Simulation summary

crystal & system & method & remark & base-10 logarithm of the per-site net rate in s⁻¹ at 150 °C, assuming no competing reactions & base-10 logarithm of the per-site net rate in s⁻¹ at 250 °C, assuming no competing reactions & base-10 logarithm of the per-site net rate in s⁻¹ at 350 °C, assuming no competing reactions & base-10 logarithm of the per-site net rate in s⁻¹ at 450 °C, assuming no competing reactions \\
\hline
w-CoO(0001) with a bridging OH density of 5.7 × 10¹⁴ cm⁻² (Co native oxide model) & reaction OH* + H2 → H* + H2O, 1.40 nm² supercell, gas pressure 10 Pa & transition-state theory on rev-vdW-DF2//r²SCAN+rVV10 & r2SCAN+rVV10 missed its lab check on barriers; this method nearly closes the oxide's gap; with estimated vibrations & -5.4 & -3.2 & -1.7 & -0.7 \\